Computed values

## SrY₂Ge₄O₁₂(211) slab (P4/nbm)
r2SCAN results
remark: perhaps lowered by a distortion
surface energy σ: 1.26 J m-2

## Zr₂W₃Re(112̄1) slab (P6₃/mmc)
r2SCAN results
surface energy σ: 3.20 J m-2

## RhIrP(112) slab (P4₂/mmc)
r2SCAN results
surface energy σ: 1.96 J m-2

## YRh2 (P63/mmc), (11-22) surface
r2SCAN results
surface energy σ: 1.93 J m-2

## Ti₁₃Se₁₀S₁₆(0001) slab (P3̄m1)
r²SCAN+rVV10 results
surface energy σ: 0.20 J m-2

## Lu₂ZnGa₂O₇(101̄0) slab (P6₃mc)
r2SCAN results
remark: may be polar
surface energy σ: 1.57 J m-2

## Na₂Sr₁₀Zn₁₂O₂₂(O₂) (P1), (110)-oriented surface
r2SCAN results
remark: perhaps lowered by a distortion
surface energy σ: 0.79 J m-2

## Na6HgTe3 (I4/mmm), (102) surface
r²SCAN+rVV10 results
surface energy σ: 0.31 J m-2